Calculated properties

With HSE06+D3, we obtain for LiScBr4 [P2/m] a mean Br-site bond distance (CN = 3) of 2.690 Å.